Calculated properties

compound, case, functional, bond length O-H [Å], bond length O-Si [Å], bond length O-Sr (to the adsorbate) [Å]
OH-terminated α-cristobalite SiO2(101) bearing 4.9 single Si–OH groups per square nanometer, "surface O atom (bonded to H and Si, and to Sr of the adsorbate; 0.1 Å above the adsorbate-free surface's top heavy atom; one of 2 alike) beside intact adsorbed SrCp2, 0.61 nm⁻² coverage", r2SCAN+rVV10, 0.97, 1.64, 2.77